r2SCAN predicts that tetragonal Nb2PtPd (P4/mmm, no. 123) has an energy of formation of -0.5 eV per atom.
HSE06 predicts that orthorhombic RhCuAl6 (Cmmm, no. 65) (remark: doubtful: it includes the strain energy of another functional's geometry) has an energy of formation of -0.4 eV per atom.
r2SCAN predicts that rhombohedral Ca2Rh3Cu (R-3m, no. 166) has an energy of formation of -0.4 eV per atom.
PBEsol predicts that SrHgC2O6 (R-3) has an energy of formation of -1.7 eV per atom.
HSE06 predicts that cubic VRh (Pm-3m, no. 221) has an energy of formation of -0.5 eV per atom.
AM05 predicts that orthorhombic Zr2Ru3PtSi3 (Amm2, no. 38) (remark: doubtful: it includes the strain energy of another functional's geometry) has an energy of formation of -0.8 eV per atom.
r2SCAN gives CuY3N (Pm-3m) an energy of formation of -0.7 eV per atom.
GAM gives rhombohedral Cs2Pb2O3 (R-3m, no. 166) an energy of formation of -1.1 eV per atom.